Simulation summary

HSE06@PBE predicts that Ge4S2TeSe [Pm] (1 + 1 superlattice) has a theoretical E_gap of 1.25 eV. DFT-LDA gives a two-dimensional crystal of WS2 an E_f of -1.01 eV per atom. PET-MAD-S 1.6 (machine-learned potential) predicts that TiW2VC2 [Pm] has a modulus of rigidity (Hill average) of 104.2 GPa, a Young's modulus (Voigt–Reuss–Hill average) of 276.6 GPa, a maximum phonon frequency at Γ (simulation cell) of 756.5 cm^-1, a Voigt-Reuss-Hill Poisson ratio ν_VRH of 0.327, a longitudinal wave speed c_L in a polycrystal of 6.003 km/s and a transverse sound velocity v_t of the polycrystalline aggregate of 3.042 km/s. HSE06@PBE gives a two-dimensional crystal of WSeTe (two layers, turned 180°, Te over Se) a theoretical direct band gap of 1.545 eV. MACE-MPA-0 (machine-learned potential) gives Mg2CdAs2 [P-4m2] a C44 of 23.16 GPa. GGA-PBE gives ZrTiN2 [P-6m2, No. 187] (1 + 1 superlattice) a near-Fermi-level density of states (DOS, window half-width ≈ 0.4 eV) of 0.313 states/eV per atom. GGA-PBE gives YIrMg [Imma, No. 74] a volume of 20.3 Å³ per atom. SevenNet-0 (machine-learned potential) gives CoPdNi2Ge2Si2 [Pmm2, No. 25] (2 + 2 superlattice) (remark: doubtful: it relaxed to a cell whose proportions differ from the given one's by over 8%) a volume of 13.1 Å³ per atom.